First-principles data

compound, space group, method, highest zone-center phonon frequency of the computed cell [cm-1], mixing energy relative to Ca2ZnN2 and Sr2ZnN2 in the I4/mmm structure [meV/atom]
SrCa3Zn2N4, Amm2, PET-OMAD-S (machine-learned potential), 686.2, 22.42